Task: estimate the r²SCAN, against HSE06's band edges result for a beryllium atom occupying an aluminum lattice site (Be_{Al}) in Al₂F₃H₃ in R32, #155.
Answer: defect donor level below the conduction band edge 2.00 eV, dopant acceptor level above the valence band maximum 3.51 eV and depth ΔE of the deepest defect level from the closer of Ec and Ev 2.00 eV

Q: What does r²SCAN+D4, averaged at 300 K give for CdBr2 in R-3m?
A: The ⟨mh*⟩ is 2.76 m_0.

Q: What does r²SCAN+rVV10 give for Ba₂Cl₂S₄W in C2, #5?
A: The heat of formation is -1.79 eV atom⁻¹.

Task: estimate the HSE06 hybrid DFT result for CaO₄Tl₂ in Fd3̄m, #227.
Answer: theoretical minimum vertical gap between the valence and conduction bands 2.02 eV

Task: estimate the HSE06 hybrid DFT result for BeTe₂Zn in Pmn2₁, #31.
Answer: net spin moment 0.00 μ_B/atom

Q: What does VASP (PBEsol with hybrid band edges) give for GaSb, doped with 10^20.28 cm⁻³ Mg, grown at 700 °C with anion share 0.85 and 10^−0.5 bar of hydrogen, annealed at 550 °C?
A: The decimal logarithm of the hole number density per cubic centimetre is 19.95, the compensating charge density (log10 of the value in cm⁻³) is 19.55, the common logarithm of the solubility per cubic centimeter is 19.51 and the supersaturation (μ − μ_sat) is 0.232 eV.

Task: estimate the r2SCAN meta-GGA result for the BaGeIr₂Si (001) surface in I4mm, #107.
Answer: surface energy γ 0.82 J m-2

Q: What does our DFT code (r²SCAN) give for a crystal of silicon grown at 800 °C with boron impurities at a density of 10^20.07 cm⁻³?
A: The decimal logarithm of the hole number density per cubic centimetre is 20.07, the acceptor level EA is 0.0274 eV and the supersaturation (μ − μ_sat) is 0.278 eV.

Q: What does VASP (PBEsol, Makov-Payne) give for tin in −2%-strained Al₂₄Ga₂₄N₄₈?
A: The (+/−) transition level depth is -0.159 eV and the U_eff is 0.403 eV.

Q: What does VASP (PBEsol with hybrid band edges) give for GaP with 41% GaAs, doped with 10^19.12 cm⁻³ Be, grown at 800 °C with anion share 0.55?
A: The decimal logarithm of the hole number density per cubic centimetre is 19.11, the acceptor level EA is 0.0314 eV and the supersaturation (μ − μ_sat) is -0.134 eV.

Task: estimate the DFT code (r²SCAN) result for Ge with 50% Si, doped with 10^20 cm⁻³ Ga, grown at 700 °C (remark: in holes, at the solubility limit).
Answer: log10 of the doping limit in cm⁻³ 20.49

Task: estimate the DFT (PBE) result for CoGa₅Hf in P4/mmm, #123.
Answer: theoretical bandgap energy 0.00 eV

Q: What does DFT (PBE) give for L12 Cu₃Pd in Pm3̄m, #221?
A: The net spin moment is 0.00 μ_B/atom.

Q: What does DFT (PBE) give for the As₄Hg₃In₃Se₂ (001) surface in P4̄m2, #115?
A: The work function Φ is 5.44 eV.

Q: What does DFT (PBE) give for KO₂Ti in R3̄m, #166 (spin polarisation off)?
A: The volume is 12.6 Å^3/atom.

Q: What does evGW0 from r²SCAN give for Ga₄O₇Sr in C2/c, #15?
A: The evGW0 direct band gap is 5.56 eV.

Task: estimate the DFT (PBEsol) result for CuNi₃TbZn in R3m, #160.
Answer: ρ_calc 9.58 g cm⁻³ and electronic density of states at the Fermi level N(EF) 0.41 per eV per atom

Task: estimate the VASP (PBEsol with hybrid band edges) result for WSe₂ doped to 10^18.5 cm⁻³ with niobium, grown at 800 °C in 10^−4 bar of hydrogen with the anion chemical potential a fraction 0 of the way from the anion-poor to the anion-rich limit, and subsequently annealed at 675 °C.
Answer: decimal logarithm of the hole number density per cubic centimetre 17.77, acceptor level EA 0.139 eV, common logarithm of the solubility per cubic centimeter 20.34 and supersaturation (μ − μ_sat) -0.820 eV

Task: estimate the rev-vdW-DF2 result for I₁₆Pb₇Pt in C2/m, #12 (spin polarisation off).
Answer: volume 41.5 Å^3/atom

Q: What does r2SCAN meta-GGA give for LuNiSi₃ in I4mm, #107?
A: The heat of formation is -0.53 eV atom⁻¹.

Q: What does r²SCAN+rVV10 give for O₇SiTa₂ in C2, #5?
A: The heat of formation is -3.07 eV atom⁻¹.

Task: estimate the r2SCAN meta-GGA result for As₂BeSi in Pmc2₁, #26 (gap: HSE06, wavelength: 589, thickness: 500).
Answer: theoretical Kane energy at the minimum direct band gap 1.60 eV

Q: What does r2SCAN meta-GGA give for BeEu₂F₂Si in R3m, #160?
A: The volume is 17.9 Å^3/atom.

Task: estimate the DFT code (PBEsol) result for HfO2: the (−111) surface of monoclinic HfO2 with 1 N, 1 O and 2 H added, structure ddb501.
Answer: energy difference ΔE with respect to the starting configuration -0.18 eV